{"compound": "monoclinic Pb2SiSe4", "space_group": "P2_1/c", "method": "HSE06", "computed direct band gap [eV]": 2.45, "computed band gap with SOC [eV]": 2.16}
{"compound": "triclinic Gd3CuO6", "space_group": "P-1", "method": "HSE06", "computed direct band gap [eV]": 2.50}
{"compound": "tetragonal Ga2SnTe", "space_group": "I-42d", "method": "HSE06", "computed direct band gap [eV]": 0.57, "computed band gap with SOC [eV]": 0.37, "volumetric mass density [g/cm³]": 5.33, "E_hull (compound itself excluded from the hull) [meV atom⁻¹]": 33}
{"compound": "rhombohedral Ag2MoBr6", "space_group": "R-3", "method": "HSE06", "computed direct band gap [eV]": 0.39}